Computed values

tetragonal Tb-Cr-Al compound TbCr4Al8 (101) surface (I4/mmm), terminated by TbCr2Al2 over Al and, on the other side, terminated by Al over Al and Cr2Al2; DFT (r2SCAN); γ_avg: 1.64 J/m²; tensile surface stress averaged over both faces and all in-plane directions: 0.3 N/m
orthorhombic GeMn2O4 (100) surface (Pnma), terminated by Mn over 2 O, from the bulk band edges; hybrid DFT (HSE06); ionization energy: 5.30 eV
zinc-blende GaP (F-43m), O on P's site next to Si on Ga's site; DFT (r2SCAN); metastable (2+/+) double donor level above the valence band: 0.78 eV; metastable (+/0) donor level above the valence band: 0.46 eV
orthorhombic LiLa4CuO8 (lithium lanthanum copper oxide) (Cmmm), (131) face, terminated by a half layer of O over 2 La; DFT (r2SCAN); surface energy σ: 1.01 J/m²